First-principles data

| Formula | Symmetry | System | Functional | Calculated electronic band gap [eV] |
|---|---|---|---|---|
| TaNi | Cmcm | - | HSE06 | 0.0 |
| Sc3ZrO | Pm-3m | on the lattice of Y3ZrO | rSCAN | 0.0 |
| KCaI3 | No. 148 | - | r²SCAN | 4.9 |
| ordered AgGaTe1.5S0.5 | No. 5 | - | r²SCAN | 0.9 |